Simulation summary

With r2SCAN, we obtain for a Mg atom occupying an In lattice site (Mg_In) in cubic InAs in F-43m, #216 (in the q = -1 charge state) (remark: the host's gap nearly or wholly closes in this functional) a Mg–As bond-stretching force constant (4 nearest As neighbours) of 4.0 eV/Å².